First-principles data

Calculations on (cyclopentadienyl)tris(dimethylamido)hafnium adsorbed on a full inhibitor layer of acetic acid (bound by AcOH + OH* → C2H3O2* + H2O; 3.4 per nm²), less one molecule per cell, on a-SiO<sub>2</sub> with an OH site density of 4.1 sites/nm² (10 Pa gas pressure, 1.45 nm² cell) with transition-state theory on r²SCAN+rVV10 (remark: not checked against measurements; one patch of a glass that a learned potential made; the slab has a lower form; with estimated vibrations) yield a common logarithm of the fraction of sites occupied by the intact molecule at equilibrium at 250 °C, disregarding reactions of -7.2.